{"compound": "As-for-Si substitution at the (101) twin interface in TiSi2 with the C54 structure", "system": "solute on the silicon site, offset 2.0 Å from the boundary plane, 0.80 nm² of GB area per solute, lattice constants a < b < c", "method": "DFT (r2SCAN)", "remark": "not checked against measurements", "solute segregation energy, referenced to a substitutional site in bulk TiSi2 (negative values favour segregation) [eV]": 0.26}